We ran DFT (PBEsol) on HgZnS$_2$ [Cm, no. 8] and found that its S-wave velocity of the polycrystalline material is 1.948 km/s and its elastic Debye temperature θ$_D$ is 232.5 K.
We ran SevenNet-l3i5 (machine-learned potential) on Zr2Nb3TaGe4 [Pm] and found that its S-wave velocity of the polycrystalline material is 2.643 km/s and its elastic Debye temperature θ$_D$ is 337.1 K.
When Zr4Co3NiBi4 [P-43m] is calculated with r2SCAN meta-GGA, the S-wave velocity of the polycrystalline material is 2.565 km/s and the elastic Debye temperature θ$_D$ is 314.3 K.
We ran EAM (force field) on Mo$_2$Pd$_{10}$Cu$_3$Ag [Amm2, no. 38] and found that its S-wave velocity of the polycrystalline material is 1.819 km/s and its elastic Debye temperature θ$_D$ is 249.1 K.
When TiCo$_7$Ni [Imm2, no. 44] is calculated with SevenNet-0 (machine-learned potential), the S-wave velocity of the polycrystalline material is 2.734 km/s and the elastic Debye temperature θ$_D$ is 407.6 K.
We ran SevenNet-l3i5 (machine-learned potential) on NiPt$_2$AgCu$_4$ [Pmm2, no. 25] and found that its S-wave velocity of the polycrystalline material is 1.961 km/s and its elastic Debye temperature θ$_D$ is 276.4 K.
When MnCo$_4$Al$_5$ [P4/mmm, no. 123] is calculated with DFT (PBEsol), the S-wave velocity of the polycrystalline material is 4.334 km/s and the elastic Debye temperature θ$_D$ is 634.0 K.
When La$_2$Pd$_2$Pt$_2$AgGa$_3$ [I2$_1$2$_1$2$_1$, no. 24] is calculated with PET-OMat-S (machine-learned potential), the S-wave velocity of the polycrystalline material is 1.329 km/s and the elastic Debye temperature θ$_D$ is 164.8 K.
When MgHfTiO$_5$ [Cmc2$_1$, no. 36] is calculated with SevenNet-0 (machine-learned potential), the S-wave velocity of the polycrystalline material is 3.329 km/s and the elastic Debye temperature θ$_D$ is 476.9 K.
We ran PET-MAD-S 1.6 (machine-learned potential) on SrY$_3$Pd$_4$ [Cm, no. 8] and found that its S-wave velocity of the polycrystalline material is 1.869 km/s and its elastic Debye temperature θ$_D$ is 218.4 K.
We ran PET-OMat-S (machine-learned potential) on Ag$_2$FeSnSe$_2$S$_2$ [Pc, no. 7] (remark: not the ground state) and found that its S-wave velocity of the polycrystalline material is 1.664 km/s and its elastic Debye temperature θ$_D$ is 191.2 K.
We ran PET-OMat-S (machine-learned potential) on NiPtAl [Pnma, no. 62] and found that its S-wave velocity of the polycrystalline material is 2.080 km/s and its elastic Debye temperature θ$_D$ is 294.6 K.